compound & symmetry & system & method & remark & result \\
\hline
Y$_{2}$CoTiO$_{6}$ & P2$_{1}$/c, no. 14 & - & r²SCAN+U & without LO-TO splitting & top zone-centre optical mode 692 cm-1 \\
CaZrV$_{2}$O$_{8}$ & I-4m2, no. 119 & p-type carriers & r²SCAN+SOC & - & Seebeck coefficient S at T = 300 K and doping concentration 1e+18 cm⁻³ 724 uV/K; Seebeck coefficient S at T = 300 K and doping concentration 1e+19 cm⁻³ 526 uV/K; Seebeck coefficient S at T = 300 K and doping concentration 1e+20 cm⁻³ 328 uV/K; Seebeck coefficient S at T = 300 K and doping concentration 1e+21 cm⁻³ 142 uV/K \\
PdTiF$_{6}$ & R-3, no. 148 & - & r²SCAN and HSE06 & - & position of the strongest infrared absorption band 510 cm-1; intensity of the strongest IR band 2339 km/mol; total IR intensity 4438 km/mol; ω$_{LO}$,max 720 cm-1 \\
SnP$_{3}$O$_{9}$ & P312, no. 149 & p-type carriers & r²SCAN+SOC & The holes are so heavy that they may hop rather than move in bands, which the calculation assumes & (S²σ/τ)_max at T = 300 K 0.77 ×10¹⁰ W/(m K² s); (S²σ/τ)_max at T = 600 K 0.40 ×10¹⁰ W/(m K² s); (S²σ/τ)_max at T = 900 K 0.27 ×10¹⁰ W/(m K² s) \\